DFT results

crystal  symmetry  theory  result
BeSiAsP  I212121  DFT-r2SCAN  field gradient Vzz (Be) -0.059 ×10²¹ V/m²; field gradient's asymmetry (Be) 0.81; quadrupole coupling size (Be) 0.075 MHz; highest NQR line (Be) 0.041 MHz; field gradient Vzz (Si) 0.12 ×10²¹ V/m²; field gradient's asymmetry (Si) 0.90
Rb2Pb2Te2Se  C2/m  r2SCAN+rVV10  field gradient Vzz (Rb) 4.90 ×10²¹ V/m²; field gradient's asymmetry (Rb) 0.47; quadrupole coupling size (Rb) 15.8 MHz; highest NQR line (Rb) 8.19 MHz; field gradient Vzz (Pb) 13.4 ×10²¹ V/m²; field gradient's asymmetry (Pb) 0.62
La3Pd4Zn4  Immm  DFT-r2SCAN  field gradient Vzz (Zn) -2.18 ×10²¹ V/m²; field gradient's asymmetry (Zn) 0.35; quadrupole coupling size (Zn) 6.44 MHz; highest NQR line (Zn) 1.89 MHz
KMnCrF6  P-31c  r2SCAN+U  field gradient Vzz (F) 6.98 ×10²¹ V/m²; field gradient's asymmetry (F) 0.69
KLi4Cu3F12  Im-3  DFT-r2SCAN  field gradient Vzz (K) 0.00 ×10²¹ V/m²; field gradient Vzz (Li) 0.05 ×10²¹ V/m²; field gradient's asymmetry (Li) 0.00; quadrupole coupling size (Li) 0.053 MHz; highest NQR line (Li) 0.026 MHz; field gradient Vzz (Cu) -17.3 ×10²¹ V/m²
NbVPd4  C2/m  DFT-r2SCAN  field gradient Vzz (Nb) 3.86 ×10²¹ V/m²; field gradient's asymmetry (Nb) 0.36; quadrupole coupling size (Nb) 29.9 MHz; highest NQR line (Nb) 4.92 MHz; field gradient Vzz (V) 1.85 ×10²¹ V/m²; field gradient's asymmetry (V) 0.76
Pb(SeH)I  P63mc  r2SCAN+rVV10  field gradient Vzz (Pb) 6.64 ×10²¹ V/m²; field gradient's asymmetry (Pb) 0.00; field gradient Vzz (H) 1.70 ×10²¹ V/m²; field gradient's asymmetry (H) 0.00; quadrupole coupling size (H) 0.118 MHz; highest NQR line (H) 0.088 MHz
Ba6Po5Se  C2/m  r2SCAN+rVV10  field gradient Vzz (Se) 0.24 ×10²¹ V/m²; field gradient's asymmetry (Se) 0.01
YMnCrO5  P21/c  r2SCAN+U  field gradient Vzz (Cr) -5.60 ×10²¹ V/m²; field gradient's asymmetry (Cr) 0.82; quadrupole coupling size (Cr) 20.3 MHz; highest NQR line (Cr) 11.2 MHz
SrIrGa  P-6m2  DFT-r2SCAN  field gradient Vzz (Sr) -6.34 ×10²¹ V/m²; field gradient's asymmetry (Sr) 0.00; quadrupole coupling size (Sr) 46.8 MHz; highest NQR line (Sr) 7.80 MHz; field gradient Vzz (Ga) 12.6 ×10²¹ V/m²; field gradient's asymmetry (Ga) 0.00
Ni2CuZn9  P-1  DFT-r2SCAN  field gradient Vzz (Ni) -1.76 ×10²¹ V/m²; field gradient's asymmetry (Ni) 0.51; quadrupole coupling size (Ni) 6.88 MHz; highest NQR line (Ni) 3.58 MHz; field gradient Vzz (Cu) -1.67 ×10²¹ V/m²; field gradient's asymmetry (Cu) 0.31
CuAgGa  C2/m  DFT-r2SCAN  field gradient Vzz (Ga) -4.23 ×10²¹ V/m²; field gradient's asymmetry (Ga) 0.98; quadrupole coupling size (Ga) 17.5 MHz; highest NQR line (Ga) 10.0 MHz
LaMgRh2Si2  P-3m1  DFT-r2SCAN  field gradient Vzz (La) -0.15 ×10²¹ V/m²; field gradient's asymmetry (La) 0.00; quadrupole coupling size (La) 0.768 MHz; highest NQR line (La) 0.165 MHz; field gradient Vzz (Mg) 2.36 ×10²¹ V/m²; field gradient's asymmetry (Mg) 0.00
MgZn2Cr3O8  R-3m  r2SCAN+U  field gradient Vzz (Mg) -0.32 ×10²¹ V/m²; field gradient's asymmetry (Mg) 0.00; quadrupole coupling size (Mg) 1.55 MHz; highest NQR line (Mg) 0.464 MHz; field gradient Vzz (Zn) 0.68 ×10²¹ V/m²; field gradient's asymmetry (Zn) 0.00
Y2Ir5InSi2  P4/mbm  DFT-r2SCAN  field gradient Vzz (Y) -2.92 ×10²¹ V/m²; field gradient's asymmetry (Y) 0.80; field gradient Vzz (In) 4.00 ×10²¹ V/m²; field gradient's asymmetry (In) 0.00; quadrupole coupling size (In) 74.6 MHz; highest NQR line (In) 12.4 MHz
TaNb6In  Pm-3  DFT-r2SCAN  field gradient Vzz (Ta) 0.00 ×10²¹ V/m²; field gradient Vzz (Nb) 11.6 ×10²¹ V/m²; field gradient's asymmetry (Nb) 0.83; quadrupole coupling size (Nb) 90.0 MHz; highest NQR line (Nb) 14.1 MHz; field gradient Vzz (In) 0.00 ×10²¹ V/m²